First-principles data

* stack of two WSSe monolayers with opposing dipoles (Se-W-S/S-W-Se) in the AbA BcB arrangement, 2 GPa out-of-plane compression, bottom-to-top site notation, anions capitalized: rev-vdW-DF2 with spin-orbit coupling (remark: not checked against measurements) energy separation of the two uppermost valence bands at the K point 113 meV, difference in mean electrostatic potential at the atomic sites (upper layer minus lower) -102.2 mV
* stack of two MoSSe monolayers with opposing dipoles (Se-Mo-S/S-Mo-Se) in the AbA BcB arrangement, biaxially strained by -4%, stacking written from the bottom layer up, anion sites capitalized: rev-vdW-DF2 with spin-orbit coupling (remark: not checked against measurements) energy separation of the two uppermost valence bands at the K point 64 meV, difference in mean electrostatic potential at the atomic sites (upper layer minus lower) -60.9 mV